Calculated properties

cubic AlAs(110) on top of cubic PbSe(100) / r2SCAN+rVV10 with HSE06 band edges / ΔEv (film relative to the substrate) -0.0709 eV / ΔEc (film relative to the substrate) 1.60 eV